{"formula": "Cu7Mn11O24", "sg": "P1", "case": "element: Cu", "xc": "r2SCAN meta-GGA", "average screening contribution to the Cu 2p3/2 shift [eV]": -0.37}